Calculations on cyclo[C(C(C)(CH))CHCHCCHCH] adsorbed on Ru(10-11) with rev-vdW-DF2 yield a nearest surface Ru distance from adsorbate C of 2.05 angstrom and a largest C-C bond length inside the adsorbate of 1.50 angstrom.